Ba3IrIn in P21/c / r2SCAN+rVV10 / computed E_gap 0.0 eV
Na4BaGe2Si10B2O30 in P-1 / HSE / computed E_gap 6.2 eV